Calculated properties

Crystal	Space group	Functional	Compression modulus [GPa]
Cu1 Ga2 Te4	No. 121	r2SCAN meta-GGA	36